Calculated properties

When Cs$_{3}$Na$_{2}$ScF$_{9}$ [P$\bar{3}$m1, no. 164] is calculated with DFT (r2SCAN), the volume is 17 Å3/atom.
When KTlPuBr6 [P-31c] is calculated with r²SCAN+rVV10, the volume is 38 Å3/atom.
We ran DFT (r2SCAN) on cubic Al$_{16}$Fe$_7$Zr$_6$ [Fm-3m] and found that its volume is 15 Å3/atom.
We ran DFT (r2SCAN) on hexagonal Ga$_3$ZnMg$_3$Ge$_2$ [P-62m] and found that its volume is 18 Å3/atom.
We ran r²SCAN+U on MgCo4O8 [R3m] and found that its volume is 10 Å3/atom.
We ran DFT (r2SCAN) on tetragonal AlTa$_4$P [P4/mcc] and found that its volume is 16 Å3/atom.
When monoclinic GaY$_6$Te$_3$Se$_2$ [C2/m] is calculated with r²SCAN+rVV10, the volume is 27 Å3/atom.
When orthorhombic ordered Ba$_{1.5}$Ca$_{0.5}$Sn [Ibam] is calculated with DFT (r2SCAN), the volume is 43 Å3/atom.